First-principles data

A neutral Si-on-Rh antisite (next to 6 Rh, 2 Si and 4 Ti) in Ti2Rh5Si [Pbam] (32-atom cell) was studied in HSE, where its density of states within about 0.4 eV of the Fermi level equals 0.255 states/eV per atom.

Within LDA, Au_Co (next to 5 Hf and 2 Zr) in Hf3ZrCo2 [Pmc21, no. 26] (1/8 substitution) is found to have a density of states within about 0.4 eV of the Fermi level of 0.794 states/eV per atom.

Within r²SCAN, neutral Ir_Fe in V6FeIr [Pm-3, no. 200] (32-atom simulation cell) is found to have a mean outward shift of the defect site's first shell of neighbours of 0.040 Å and a largest shift of a host atom of 0.042 Å.

As_S (next to 2 Ac, 3 Na and 1 Y) in Na2AcYS4 [P2/m, no. 10] (1/16 substitution) was studied in r²SCAN, where its lattice constant a equals 7.116 Å, its lattice constant b equals 4.160 Å, its lattice constant c equals 7.272 Å, its mean distance from the doped site to its 6 nearest neighbours equals 3.011 Å and its change in volume per atom equals 1.124 %.

Within r²SCAN, F_O (next to 4 Sn) in a sheet of Sn3CuO4 (1/16 substitution) is found to have a density of states within about 0.4 eV of the Fermi level of 0.145 states/eV per atom.

Neutral V_Ni in HfZrNi4 [F-43m, no. 216] (24-atom simulation cell) was studied in MS-B86bl, where its density of states within about 0.4 eV of the Fermi level equals 0.866 states/eV per atom.

Within DD-PBE0, ScIn4GaN6 [Cm] is found to have a computed widest gap near the Fermi level of 1.557 eV and a computed gap between filled and empty levels of 1.557 eV.

Within HSE12, Mg5CdS6(0 1 0) [C2/m, no. 12] (t_film = 16.6 Å) is found to have an electron affinity of 2.98 eV.

Within GGA-PBEsol, Sn_Al (2-fold site) in BaMn2Al9 [P6/mmm, no. 191] (doped with 11.1% tin) is found to have a density of states within about 0.4 eV of the Fermi level of 0.495 states/eV per atom, a spin polarisation near the Fermi level of -31.67 %, a net spin moment of the cell of 2.271 μB and a largest spin moment on one atom of 1.140 μB.

Neutral V_Pt (next to 4 Mg and 8 Pt) in MgPt6Sn [P4/mmm, no. 123] (32-atom simulation cell) was studied in HSE, where its density of states within about 0.4 eV of the Fermi level equals 0.504 states/eV per atom.

Within PBEsol+DMFT, CrWTiHf2N5 [Imm2, no. 44] is found to have a largest lasting moment of a d shell in the paramagnet of 2.121 μB and a largest instantaneous moment of a d shell of 2.648 μB.

InGa2P3(1 0 0) [C2/m, no. 12] (t_film = 6.0 Å) was studied in LDA (remark: doubtful: it includes the strain energy of another functional's geometry), where its surface energy equals 0.85 J/m2.

MgGeF4 [P1, no. 1] was studied in HSEsol, where its computed band gap equals 5.75 eV.

Au3CuIn2Sn6 [P-3m1, no. 164] was studied in PET-MAD-S 1.6 (machine-learned potential), where its shear modulus (Hill average) equals 12.67 GPa, its Young's modulus (Hill average) equals 35.53 GPa, its elastic constant C11 equals 84.35 GPa, its elastic constant C12 equals 53.73 GPa, its elastic constant C13 equals 51.22 GPa and its elastic constant C33 equals 68.42 GPa.

Within GGA-PBEsol, neutral V_S (site 3 of 3) in Zn8S3Te5 [Pm, no. 6] (32-atom cell, chemical potentials of the pure elements) is found to have a formation energy of 3.54 eV.

Within GGA-PBEsol, In4PAsBi2 [Amm2, no. 38] is found to have an elastic Debye temperature of 172.7 K.